Calculated properties

OFR2 run on Ga3PSb2 (P3m1), +3% shear strain between [0001] and [11-20] finished: near-Fermi-level density of states (DOS, window half-width ≈ 0.2 eV) = 0.041 states/eV per atom